Within HSE06 hybrid DFT, Hf3CuGa3 (C2/m) is found to have a formation energy of -0.51 eV per atom.
Sc5Al3 (I4/mmm) was studied in rMS-RPBEl (remark: doubtful: it includes the strain energy of another functional's geometry), where its formation energy equals -0.32 eV per atom.
Within HSE06 hybrid DFT, Au8Ag3 (C2/m) (remark: doubtful: it includes the strain energy of another functional's geometry) is found to have a formation energy of -0.04 eV per atom.
orthorhombic Ni5Si (Pmmn) was studied in MS-PBEl (remark: doubtful: it includes the strain energy of another functional's geometry), where its formation energy equals -0.27 eV per atom.
Within r2SCAN meta-GGA, monoclinic LaY4As5 (C2/m) is found to have a formation energy of -1.83 eV per atom.
hexagonal V4AlC2P (P-6m2) was studied in r2SCAN meta-GGA, where its formation energy equals -0.72 eV per atom.
Within PET-OMAD-S (machine-learned potential), La2GaAl2Ge (P-6m2) is found to have a formation energy of -0.60 eV per atom.
Within PET-OMat-S (machine-learned potential), monoclinic Ba2AgSn2 (C2/m) is found to have a formation energy of -0.57 eV per atom.
Within HSE06 hybrid DFT, SrPtGa3 (Cmcm) (remark: doubtful: it includes the strain energy of another functional's geometry) is found to have a formation energy of -0.76 eV per atom.
Within MACE-MPA-0 (machine-learned potential), tetragonal Co4IrPtPd2Si4 (I-42m) is found to have a formation energy of -0.42 eV per atom.
Within r2SCAN meta-GGA, tetragonal Fe3Pt2Ni (P4/mmm) is found to have a formation energy of -0.23 eV per atom.
Au3TaSe4 (P-43m) was studied in rSCAN (remark: doubtful: it includes the strain energy of another functional's geometry), where its formation energy equals -0.36 eV per atom.
Within DFT (PBEsol), rhombohedral Hf2Ti2C3N (R-3m) is found to have a formation energy of -1.17 eV per atom.
InSnSb (P63mc) was studied in r2SCAN meta-GGA, where its formation energy equals 0.00 eV per atom.
TaNbW4 (P-3m1) was studied in DFT (PBEsol), where its formation energy equals -0.08 eV per atom.
NiPtBi2 (P-3m1) was studied in DFT (PBEsol), where its formation energy equals -0.16 eV per atom.
Within BEEF-vdW, triclinic InGaB2As4 (P1) (remark: doubtful: it includes the strain energy of another functional's geometry) is found to have a formation energy of 0.08 eV per atom.
orthorhombic BaCuAuP4 (Fdd2) was studied in MACE-MPA-0 (machine-learned potential), where its formation energy equals -0.38 eV per atom.
Sr3Pd7Al2 (R-3m) was studied in DFT-LDA (remark: doubtful: it includes the strain energy of another functional's geometry), where its formation energy equals -0.76 eV per atom.
Within WC, tetragonal Cs2CaI2Cl2 (I4/mmm) is found to have a formation energy of -2.14 eV per atom.
tetragonal V3Rh2Pt (P4/mmm) was studied in DFT-LDA (remark: doubtful: it includes the strain energy of another functional's geometry), where its formation energy equals -0.42 eV per atom.
trigonal Hf4Te7S (P3m1) was studied in PET-MAD-S 1.6 (machine-learned potential) (remark: doubtful: it includes the strain energy of another functional's geometry), where its formation energy equals -1.10 eV per atom.
BaMg2PtAu (I4mm) was studied in r2SCAN meta-GGA, where its formation energy equals -0.74 eV per atom.
Within mBEEF, orthorhombic MgZr2N3 (Pnma) (remark: doubtful: it includes the strain energy of another functional's geometry) is found to have a formation energy of -1.68 eV per atom.
Within r2SCAN+D3(BJ), AlIn3Se10 (P1) is found to have a formation energy of -0.51 eV per atom.
monoclinic PbCd3SeS3 (Cm) was studied in PET-MAD-S 1.6 (machine-learned potential), where its formation energy equals -0.71 eV per atom.
TiMo2S3Se3 (Cm) was studied in rVV10, where its formation energy equals -0.86 eV per atom.
Within DFT (PBEsol), orthorhombic TaPd6Cu5 (Cmmm) is found to have a formation energy of -0.24 eV per atom.
An ultrathin sheet of trigonal Sn2Se3 (P-3m1) (1 layer) was studied in r2SCAN+rVV10 (remark: doubtful: it includes the strain energy of another functional's geometry), where its formation energy equals -0.38 eV per atom.
HfTa4Nb5 (P4/mmm) was studied in vdW-DF3-opt1 (remark: doubtful: it includes the strain energy of another functional's geometry), where its formation energy equals 0.03 eV per atom.
monoclinic PbCdSn2Se2S2 (C2/m) was studied in r2SCAN meta-GGA, where its formation energy equals -0.53 eV per atom.
Within r2SCAN meta-GGA, tetragonal Ba3CaSr2Fe2O12 (P-4) is found to have a formation energy of -2.28 eV per atom.